DFT results

r²SCAN and r²SCAN+rVV10 run on HgCd3Se4 [Pmn21] finished: electronic permittivity = 7.40, ionic permittivity = 4.57, refractive index = 2.72, birefringence = 0.010, reflectance below the gap = 0.214, electronic polarisability = 37.1 Å³ per formula unit
DFT-HSE06 run on La2ScSbO7 [Imma] finished: electronic permittivity = 3.97, refractive index = 1.99, birefringence = 0.015, reflectance below the gap = 0.110, electronic polarisability = 18.1 Å³ per formula unit